Task: estimate the DFT-LDA result for the (11-20) surface plane of ordered Rb0.5K2.5As (P3m1, #156) (d_slab = 5.8 Å).
Answer: electron affinity χ 2.11 eV